3R-ZnIn₂S₄, +0.5% biaxial strain in the (0001) plane by PET-OMAD-S+D3(BJ) (machine-learned potential) -> lowest optical phonon frequency at Γ (imaginary shown as negative) 31.94 cm⁻¹
ordered Ga₀.₅Al₀.₅Te₀.₁₂₅Se₀.₈₇₅ in P3m1 by HSE06+D3(BJ) -> lowest optical phonon frequency at Γ (imaginary shown as negative) 15.83 cm⁻¹
RbK2LaBr6 in R3, +1% biaxial strain in the (0001) plane, other dimensions held by r2SCAN -> lowest optical phonon frequency at Γ (imaginary shown as negative) 36.88 cm⁻¹, ⟨ε_∞⟩ 2.520, long-wavelength refractive index n_∞ averaged over polarisation directions 1.587, birefringence (n_e − n_o) -0.004
MnPd2Pb in Fm-3m, +2.4% biaxial strain in the (001) plane by HSE06 -> lowest optical phonon frequency at Γ (imaginary shown as negative) 78.75 cm⁻¹
TeBr₃ in Cm, at 0.5 GPa by HSE06+D3 -> lowest optical phonon frequency at Γ (imaginary shown as negative) 26.73 cm⁻¹
ordered Si₀.₂₅Ge₀.₇₅O₂ in C2/m by r2SCAN -> lowest optical phonon frequency at Γ (imaginary shown as negative) 183.2 cm⁻¹, mean κ_lat (T = 300 K) 35.99 W/m·K, Tr(κ_L)/3 at 300 K with zero isotopic mass variance 37.61 W/m·K
MnCo₃Ga₄ intermetallic in P4/mmm, +1% uniaxial strain along [001] by PBEsol -> lowest optical phonon frequency at Γ (imaginary shown as negative) 90.90 cm⁻¹
Mg₃NSb in Pm3̄m, at 4 GPa by r2SCAN -> lowest optical phonon frequency at Γ (imaginary shown as negative) 170.2 cm⁻¹, mean κ_lat (T = 300 K) 11.15 W/m·K, Tr(κ_L)/3 at 300 K with zero isotopic mass variance 11.53 W/m·K
NaBiHf2O6 in Imm2, +2% uniaxial strain along [001] by r2SCAN -> lowest optical phonon frequency at Γ (imaginary shown as negative) 28.36 cm⁻¹
L12 Mn3Ge in Pm-3m by PBEsol -> lowest optical phonon frequency at Γ (imaginary shown as negative) 183.2 cm⁻¹
BaIrSiO₆ in P312, -2% uniaxial strain along [11-20] by r2SCAN -> lowest optical phonon frequency at Γ (imaginary shown as negative) 84.78 cm⁻¹
YV2Sn2 in I4/mmm by LDA -> lowest optical phonon frequency at Γ (imaginary shown as negative) 59.41 cm⁻¹